| Crystal | Functional | Remark | Common logarithm of the unimolecular rate coefficient in the high-pressure limit (s⁻¹), 200 °C | Common logarithm of the unimolecular rate coefficient in the high-pressure limit (s⁻¹), 300 °C | Common logarithm of the unimolecular rate coefficient in the high-pressure limit (s⁻¹), 400 °C |
|---|---|---|---|---|---|
| gas-phase reaction SiF3(NHiPr) → SiHF3 + HN=CMe2 | transition-state theory on r2SCAN-D4//PBE0-D3(BJ) | not checked against measurements | -17.3 | -12.0 | -8.3 |
| the gas-phase reaction InCl2(NEtMe) → InCl2(NHMe) + C2H4 | transition-state theory on PBE0-D3(BJ)//ωB97M-V | not checked against measurements | -15.1 | -10.1 | -6.6 |
| gas-phase reaction Cu(OiPr) → Cu(OH) + propene | transition-state theory on r2SCAN-D4//ωB97M-V | not checked against measurements | -8.4 | -4.5 | -1.7 |
| gas-phase reaction WO2(NMe2)2 → WO2H(NMe2) + MeN=CH2 | transition-state theory on ωB97M-V//PBE0-D3(BJ) | not checked against measurements | -11.0 | -6.8 | -3.8 |
| gas-phase reaction Ca(OiPr)2 → CaH(OiPr) + Me2CO | transition-state theory on r2SCAN-D4//ωB97M-V | not checked against measurements; the saddle lies below the separated products | -4.5 | -0.3 | 2.6 |
| gas-phase reaction AlMe2(NEtMe) → AlHMe2 + MeN=CHMe | transition-state theory on r2SCAN-D4//PBE0-D3(BJ) | not checked against measurements; the saddle lies below the separated products | -1.5 | 1.1 | 2.9 |
| gas-phase reaction Al(iPr)Cl2 → AlHCl2 + propene | transition-state theory on PBE0-D3(BJ) | not checked against measurements | -3.2 | -0.4 | 1.6 |
| the gas-phase reaction GeH3(SMe) → GeH2 + MeSH | transition-state theory on r2SCAN-D4//PBE0-D3(BJ) | not checked against measurements; the saddle lies below the separated products | -6.3 | -2.8 | -0.4 |
| the gas-phase reaction HfCl3(OEt) → HfCl3(OH) + C2H4 | transition-state theory on PBE0-D3(BJ) | not checked against measurements | -15.0 | -10.0 | -6.4 |
| the gas-phase reaction Sn(NiPr2)4 → Sn(NHiPr)(NiPr2)3 + propene | transition-state theory on PBE0-D3(BJ) | not checked against measurements | -14.9 | -9.9 | -6.5 |
| gas-phase reaction In(OtBu) → In(OH) + Me2C=CH2 | transition-state theory on ωB97M-V//PBE0-D3(BJ) | not checked against measurements | -15.0 | -9.9 | -6.3 |
| gas-phase reaction BiH2(NHtBu) → BiH + tBuNH2 | transition-state theory on ωB97M-V//PBE0-D3(BJ) | not checked against measurements; the products need a change of spin | -3.2 | -0.4 | 1.7 |